Calculated properties

| formula | space group | system | method | result |
|---|---|---|---|---|
| SrCd2PtPb | No. 107 | in the unit cell of SrMg2PtPb | HSE | DOS within ~0.2 eV of E_F 0.473 states/eV per atom |
| Mo3Cu | No. 10 | - | MGGAC | DOS within ~0.2 eV of E_F 0.714 states/eV per atom; average v_F 4.295 10⁵ m/s |